Simulation summary

Interstitial H in wurtzite InP [P63mc] was studied in r2SCAN+rVV10, where its binding energy of a single interstitial H atom equals -1.57 eV, its ΔV_rel(H_i) equals 5.7 Å3 and its H-induced change in net cell magnetic moment (one atom added) equals 1 μB.

An interstitial H atom in Co [#225] was studied in DFT (r2SCAN), where its binding energy of a single interstitial H atom equals -0.40 eV, its ΔV_rel(H_i) equals 2.4 Å3, its H-induced change in net cell magnetic moment (one atom added) equals -0.31 μB and its net moment loss −ΔM on addition of one H atom equals 0.31 μB.

Within DFT (r2SCAN), an interstitial H atom in Ti₂GeSi₃ [#59] is found to have a binding energy of a single interstitial H atom of -1.10 eV, a ΔV_rel(H_i) of 4.2 Å3 and a H-induced change in net cell magnetic moment (one atom added) of 0.00 μB.

Within DFT (r2SCAN), an interstitial H atom in SrPt₂In₅ [#71] (remark: in a cell of 16 atoms) is found to have a binding energy of a single interstitial H atom of -0.07 eV and a ΔV_rel(H_i) of 2.6 Å3.

Within DFT (r2SCAN), interstitial H in Gd3Y5O12 [P1] is found to have a binding energy of a single interstitial H atom of -2.00 eV, a ΔV_rel(H_i) of 4.9 Å3 and a H-induced change in net cell magnetic moment (one atom added) of -1 μB.

Interstitial H in Ti3Cu2 [I4/mmm] was studied in DFT (r2SCAN), where its binding energy of a single interstitial H atom equals 0.79 eV, its ΔV_rel(H_i) equals 2.6 Å3 and its H-induced change in net cell magnetic moment (one atom added) equals 0.00 μB.

Interstitial H in Nb3Rh [Pm-3n] was studied in DFT (r2SCAN), where its binding energy of a single interstitial H atom equals 0.02 eV, its ΔV_rel(H_i) equals 2.7 Å3 and its H-induced change in net cell magnetic moment (one atom added) equals 0.00 μB.

An interstitial H atom in Nb₂WMo [#225] was studied in DFT (r2SCAN), where its binding energy of a single interstitial H atom equals 0.11 eV, its ΔV_rel(H_i) equals 3.3 Å3 and its H-induced change in net cell magnetic moment (one atom added) equals 0.00 μB.

Interstitial H in Pd3Bi2P [Cmc21] was studied in DFT (r2SCAN), where its binding energy of a single interstitial H atom equals -0.48 eV, its ΔV_rel(H_i) equals 28.4 Å3 and its H-induced change in net cell magnetic moment (one atom added) equals 0.00 μB.

An interstitial H atom in Pt₂Ga₂Al [#164] was studied in DFT (r2SCAN), where its binding energy of a single interstitial H atom equals -0.85 eV, its ΔV_rel(H_i) equals 3.4 Å3 and its H-induced change in net cell magnetic moment (one atom added) equals 0.00 μB.

Interstitial H in Ni7Si3 [C2/m] was studied in DFT (r2SCAN), where its binding energy of a single interstitial H atom equals -0.09 eV, its ΔV_rel(H_i) equals 2.5 Å3 and its H-induced change in net cell magnetic moment (one atom added) equals 0.00 μB.

Within r2SCAN+rVV10, interstitial H in Hf2Te3 [R-3] is found to have a binding energy of a single interstitial H atom of -0.08 eV, a ΔV_rel(H_i) of 5.1 Å3 and a H-induced change in net cell magnetic moment (one atom added) of 0.00 μB.

Interstitial H in Sc3ZnGa2 [P-3m1] was studied in DFT (r2SCAN), where its binding energy of a single interstitial H atom equals -0.08 eV, its ΔV_rel(H_i) equals 0.8 Å3 and its H-induced change in net cell magnetic moment (one atom added) equals 0.00 μB.

Within DFT (r2SCAN), an interstitial H atom in BaMg₈Al₄ [#139] is found to have a binding energy of a single interstitial H atom of 0.28 eV, a ΔV_rel(H_i) of -0.9 Å3 and a H-induced change in net cell magnetic moment (one atom added) of 0.00 μB.

An interstitial H atom in Ca₃Ga₂Sn₂ [#71] was studied in DFT (r2SCAN), where its binding energy of a single interstitial H atom equals 0.11 eV, its ΔV_rel(H_i) equals -0.6 Å3 and its H-induced change in net cell magnetic moment (one atom added) equals 0.00 μB.

An interstitial H atom in Cs₂Sr₃Cl₈ [#12] was studied in r2SCAN+rVV10, where its binding energy of a single interstitial H atom equals -2.17 eV, its ΔV_rel(H_i) equals -0.1 Å3 and its H-induced change in net cell magnetic moment (one atom added) equals 1 μB.

An interstitial H atom in Nb₈Ni₂PdSb₄ [#121] was studied in DFT (r2SCAN), where its binding energy of a single interstitial H atom equals 0.03 eV, its ΔV_rel(H_i) equals 2.8 Å3 and its H-induced change in net cell magnetic moment (one atom added) equals 0.00 μB.

Within DFT (r2SCAN), an interstitial H atom in HfTaN [#129] is found to have a binding energy of a single interstitial H atom of 0.09 eV, a ΔV_rel(H_i) of 1.6 Å3 and a H-induced change in net cell magnetic moment (one atom added) of 0.00 μB.

Within DFT (r2SCAN), interstitial H in Ba4(CN2)N2 [Pnma] (remark: may include the filling of a band) is found to have a binding energy of a single interstitial H atom of 0.13 eV.

An interstitial H atom in Pd₃As [#62] was studied in DFT (r2SCAN), where its binding energy of a single interstitial H atom equals -0.23 eV, its ΔV_rel(H_i) equals 3.8 Å3 and its H-induced change in net cell magnetic moment (one atom added) equals 0.00 μB.

Within DFT (r2SCAN), an interstitial H atom in NiAs-type TiS is found to have a binding energy of a single interstitial H atom of -0.68 eV, a ΔV_rel(H_i) of 3.4 Å3 and a H-induced change in net cell magnetic moment (one atom added) of 1.65 μB.

Within DFT (r2SCAN), an interstitial H atom in SrIrP [#198] is found to have a binding energy of a single interstitial H atom of 0.01 eV, a ΔV_rel(H_i) of 2.7 Å3 and a H-induced change in net cell magnetic moment (one atom added) of 0.00 μB.

Interstitial H in LaMg6Ga2 [P4/mmm] was studied in DFT (r2SCAN), where its binding energy of a single interstitial H atom equals -0.03 eV, its ΔV_rel(H_i) equals 1.8 Å3 and its H-induced change in net cell magnetic moment (one atom added) equals 0.00 μB.

Within DFT (r2SCAN), interstitial H in Cu4Si [I4/m] is found to have a binding energy of a single interstitial H atom of -0.77 eV, a ΔV_rel(H_i) of 4.0 Å3 and a H-induced change in net cell magnetic moment (one atom added) of 0.00 μB.